DFT results

DFT (r2SCAN) gives RbThReN₄ (rubidium thorium rhenium nitride) (space group P2₁/m, no. 11) a field gradient Vzz (Rb) of -2.92 ×10²¹ V/m², a field gradient's asymmetry (Rb) of 0.84, a quadrupole coupling size (Rb) of 9.44 MHz, a highest NQR line (Rb) of 5.24 MHz, a field gradient Vzz (Th) of 31.0 ×10²¹ V/m² and a field gradient's asymmetry (Th) of 0.76.
DFT (r2SCAN) predicts that intermetallic VFe₄ (space group I4/m, no. 87) has a states at the Fermi level per eV per atom of its element (V 3d) of 0.52 and a states at the Fermi level per eV per atom of its element (Fe 3d) of 0.28.
DFT (r2SCAN) gives intermetallic LaYIn₆ (space group P4/mmm, no. 123) (remark: metallic, and in good metals electrons carry most of the heat) an electronic thermal conductivity by Wiedemann Franz at 300 K (PBEsol) of 47 W/(m K), a bulk over shear modulus of 1.97, a longitudinal sound speed of 3.62 km/s, a transverse sound speed of 1.99 km/s, a mean sound speed of 2.22 km/s, a Debye temperature of 224 K and a minimum lattice thermal conductivity of 0.48 W/(m K).
r2SCAN+rVV10 predicts that K₂PmSmSe₄ (potassium promethium samarium selenide) (space group P2/m, no. 10) has an electron mass (at 2° from the normal to the ab plane) of 0.73 m_e and an electron mass (across that direction) of 0.47 m_e.